Compound & Space group & System & Method & Remark & Result \\
\hline
amorphous Ga-Zn-O with Ga:Zn = 1:2 & - & O atom (bonded to 4 Zn; to 5 Zn without the defect; 2.81 Å from the defect) at an O vacancy (charge 0; the missing O was bonded to 1 Ga and 3 Zn; nearest metals Zn at 1.6 Å, Zn at 1.7 Å, Ga at 1.8 Å, Zn at 2.3 Å and Zn at 3.5 Å) & r2SCAN & not checked against measurements; a learned potential made the glass; with the core hole its sign may differ & initial-state O 1s binding-energy shift (relative to its element's mean in the defect-free film) 0.04 eV; initial-state O 1s binding-energy shift (relative to the same atom without the defect) -0.21 eV \\
polar orthorhombic (Pca21) ZrO2 with Sn on 6.25% of the cation sites & - & (111) film at 0% biaxial strain, one quasi-random Zr30Sn2O64 cell, uniform polarization reversal with the polar and spacer layers swapping roles & PBEsol & the same calculation in r2SCAN+rVV10 missed its lab check; real films switch at far lower fields & intrinsic coercive field from the path's steepest slope (forward) 9.9 MV/cm; intrinsic coercive field from the path's steepest slope (backward) 9.8 MV/cm \\
(001)-oriented polar orthorhombic Hf$_{0.5}$Zr$_{0.5}$O$_{2}$ (space group Pca2_1) between short-circuited titanium-terminated TiN(111) electrodes & - & 8 cation planes thick, ordered alloy, rock-salt TiN strained to fit the film, abrupt single-domain model, polarization counted from cubic fluorite, with Al in place of the metal of the electrode's first plane at its top interface, polarized toward the top interface, planes counted from the interface that the polarization points away from & r²SCAN+rVV10 & not checked against measurements; the film became distorted at an interface & density of states at the Fermi level in cation plane 7 0.077 per eV per cation; density of states at the Fermi level in cation plane 8 0.17 per eV per cation \\
MgO & Fm-3m & B on Mg's site next to Na on Mg's site, charge -1, spin 1/2, about Cs symmetry, nucleus: O with 5 Mg at 1.95 to 2.05 Å, 2.75 Å from the atom with the most spin, mean of 2 alike & HSE06 & - & isotropic ¹⁷O hyperfine coupling a -45.9 MHz; axial ¹⁷O hyperfine coupling b (A∥ = a + 2b) -4.66 MHz; quadrupole coupling eQVzz/h of ¹⁷O 1.72 MHz; field-gradient asymmetry η 0.13; net spin on the atom (in its Voronoi cell) 0.043 electrons; net s spin on the atom (in its PAW sphere) 0.005 electrons \\
As substituting for Si at the coincidence interface of tetragonal MoSi2(110) with TiN(001) & - & most stable site, one solute atom per 1.06 nm², matched at 6:12 surface cells, rotated by 1.7°, TiN strained by 2.7% and -3.8% & r2SCAN & an idealized interface, with no sites tried inside the TiN & shortest As-Mo distance from the solute 2.59 Å; shortest As-Ti distance from the solute 2.65 Å; shortest As-Si distance from the solute 2.65 Å; shortest As-N distance from the solute 2.88 Å; Bader charge of the As solute -0.65 e; Voronoi volume of the As solute 14.8 Å³ \\
zinc-blende GaAs & F-43m & Mg on Ga's site next to Si on As's site, charge 0 & r2SCAN & - & Bader charge of Ga (mean over 3 atoms 3.0 Å from the defect's centre) 0.49 e; Bader charge of As (mean over 3 atoms 3.2 Å from the defect's centre) -0.94 e; Bader charge of Ga (mean over 2 atoms 4.3 Å from the defect's centre) 0.67 e; Bader charge of As (mean over 3 atoms 4.9 Å from the defect's centre) -0.63 e; Bader charge of Ga (mean over 3 atoms 5.2 Å from the defect's centre) 0.66 e \\
a shorted capacitor of polar (Pca21) ZrO2 (001) between Mo(110) electrodes & - & 8 cation planes thick, bcc Mo strained to fit the film, abrupt single-domain model, polarization counted from cubic fluorite, with 1/2 O removed and 1/2 N added for each outermost cation at its top interface, at the bottom electrode & LDA on r²SCAN+rVV10 geometries & the same calculation in r2SCAN+rVV10 missed its lab check; includes any change in the interface's bonding & change in the electron barrier on polarization switching (pointing away from the electrode minus toward it) -0.02 eV \\
low-cristobalite SiO$_{2}$(101) with 4.9 NH$_{2}$ per square nanometre & - & etch step (*O)SiF3 + Cl2(g) → *OCl + SiClF3(g) (Cl2 breaking the last Si-O back bond; once the site has reacted with 2 HF), 1.63 nm² supercell & HSE06-D3(BJ)//r²SCAN+rVV10 with a CCSD(T) cluster correction & not checked against measurements; the surface is metastable, as it has a lower form & adsorption energy before reaction (negative if bound) -0.45 eV; reaction energy (from the separated reactants to the separated products) 1.63 eV; reaction energy (from the separated reactants to the adsorbed products, before desorption) 1.32 eV; desorption energy of the gaseous product 0.31 eV \\
2H-MoTe$_{2}$ & - & Au replacing Mo (AuMo) & DD-RSH-CAM & this charge state isn't settled & distance from the Au atom to its nearest neighbour, Te (charge -2) 2.64 Å; displacement of the Au atom from the lattice site (charge -2) 0.76 Å \\
HCHO(ads) → HCO(ads) + H(ads) on Me-amd-precovered (3.1 nm⁻²) Ru(0001) & - & 1.59 nm² cell, Me-amd: N,N'-dimethylacetamidinate & harmonic transition-state theory on rev-vdW-DF2 & this method missed its lab check on clean surfaces' barriers; any barrier to entering the layer is left out & log10 of the reaction probability per collision from the gas (300 °C, if the layer doesn't block it) 0.0 \\
organosilicate glass (SiCOH) with 25% of the bridging O atoms replaced by CH$_{2}$ (Si$_{32}$C$_{16}$O$_{48}$H$_{32}$ supercell) & - & reaction Si-C + H2S → Si-SH + H-C of one molecule with one Si-C bond, one bond chosen for product stability, 1.9 Å long, coordination 1 O + 3 C at the attacked Si and 2 H + 2 Si at the leaving C, angles to the bond at that C 108°, 109°, 117° & transition-state theory on r²SCAN+rVV10 & not checked against measurements; the glass is a bond-switching model; no tunnelling or back reaction & log10 of the prefactor in s⁻¹ (including the zero-point term, 25 °C) 14.5; log10 of the rate constant in s⁻¹ (once the molecule is beside the bond, 400 °C) -6.3; log10 of the rate per bond in s⁻¹ (in equilibrium with the gas at 1 bar, 400 °C) -13.8; log10 of the prefactor in s⁻¹ (including the zero-point term, 400 °C) 13.6; log10 of the rate constant in s⁻¹ (once the molecule is beside the bond, 900 °C) 2.0; log10 of the rate per bond in s⁻¹ (in equilibrium with the gas at 1 bar, 900 °C) -5.4 \\
0.25 ML O(fcc)/Ir(111)-(2×2) & - & surface Ir atom (bonded to 9 Ir, and to Cl and W of the adsorbate; 1.2 Å below the adsorbate-free surface's top heavy atom) beside reacted WOCl4 (split into Cl3OW (on Ir and O) and Cl (on Ir)), adsorbed at a surface density of 0.98 × 10¹⁴ per cm² & r²SCAN on r²SCAN+rVV10 geometries & other products may be lower & Bader charge of Ir (ground state) -0.05 e; Bader charge of Ir (with the core hole, counting its charge) -0.19 e \\